Calculated properties

YScAl2N4 [R-3m], (11-20) face, t_film = 4.7 Å by PBEsol → electron affinity (EA) 3.10 eV
MgO [Fm-3m], (110) face, t_film = 9.0 Å by PBE → electron affinity (EA) 2.66 eV; vs experiment: MgO (Fm-3m): electron affinity 0.85 eV
CaAl2PbSi [P3m1], (11-20) face, t_film = 4.3 Å by PBE → electron affinity (EA) 3.52 eV
wurtzite GaSb [P6_3mc], (10-10) face, t_film = 15.2 Å by PBEsol → electron affinity (EA) 4.06 eV; vs experiment: GaSb (zinc blende, F-43m): electron affinity 4.06 eV
SiO2 [Cc], (010) surface, 4.4 Å film by PBE0@PBE → electron affinity (EA) 2.02 eV; vs experiment: SiO2 (amorphous): electron affinity 0.9 eV (298 K)
InS, P_S in a sheet, dopant: P, 5.56% by HSE06 → electron affinity (EA) 5.49 eV
TaNbWSe4S2, two-dimensional (2D) nanosheet by HSE03 (remark: doubtful) → electron affinity (EA) 5.30 eV
thortveitite-type In2Ge2O7, (110) face, t_film = 15.9 Å by PBE → electron affinity (EA) 5.88 eV
SrHfO3 [Pnma], (100) surface, 5.8 Å film by PBEsol → electron affinity (EA) 1.74 eV
Ba2HfO4 [I4/mmm], (001) surface, 20.3 Å film by HSE06@PBE → electron affinity (EA) 0.83 eV
In4GaPAs4 [R3m], (11-20) face, t_film = 6.3 Å by PBEsol → electron affinity (EA) 4.63 eV
wurtzite BP [P6_3mc], (10-10) face, t_film = 11.0 Å by PBE+D3(BJ) → electron affinity (EA) 4.47 eV
B1 LiF, (001) face, t_film = 9.8 Å by LDA → electron affinity (EA) 0.86 eV; vs experiment: LiF (Fm-3m): electron affinity 1 eV (nanostructure, 15 nm nanocrystalline film on Si(001), not epitaxial, (e)
Sn3GeSSe7 [Pm], two-dimensional (2D) nanosheet, number of layers: 1 by PBE+D3(BJ) (remark: doubtful) → electron affinity (EA) 5.41 eV
GeSb2Se2Te2 [R3m], two-dimensional (2D) nanosheet, number of layers: 1 by rev-vdW-DF2 (remark: doubtful) → electron affinity (EA) 4.69 eV
β-Sn3N4, (0001) face, t_film = 3.5 Å by PBEsol → electron affinity (EA) 4.98 eV